Simulation summary

spinel ZnCr2S4, under uniaxial strain of -1.5% in the [001] direction by DFT-PBE -> minimum optical phonon frequency ω_min at the Γ point (imaginary modes negative) 121.6 cm⁻¹